* hexagonal SrAg5(11-21) slab (space group P6/mmm): DFT (r2SCAN) surface energy σ 0.8 J/m²